Calculated properties

We ran r2SCAN shifted to the HSE06 gap on TlSb(SO4)2 in P-3 and found that its index of refraction at 589 nm for light polarized perpendicular to the c-axis is 1.86 and its index of refraction for c-polarized light (589 nm) is 1.89.
We ran r2SCAN shifted to the HSE06 gap on AgMgUS4 in Imma and found that its refractive index along the a axis at 589 nm is 2.78, its index of refraction for b-polarized light (589 nm) is 3.00 and its index of refraction for c-polarized light (589 nm) is 2.87.